First-principles data

| Formula | System | Theory | Remark | d(Ga-H), q = 0 [angstrom] | Harmonic Ga–H stretching wavenumber in charge state 0 [cm-1] | Anharmonically corrected Ga-H stretching frequency, q = 0 [cm-1] | Harmonic Ga-D stretch wavenumber at charge state 0 [cm-1] | Anharmonic Ga-D stretch wavenumber at charge state 0 [cm-1] |
|---|---|---|---|---|---|---|---|---|
| Ga dangling bond (backed by two As and one O) with added H near the interface of Al2O3 on cation-terminated In0.5Ga0.5As(001) | 0.4 Å into the In0.5Ga0.5As from interface 1, the upper cation-terminated (001) face of In0.5Ga0.5As against Al2O3 | DFT-r2SCAN | one site in one model; this method missed its lab check | 1.552 | 1949 | 1884 | 1389 | 1355 |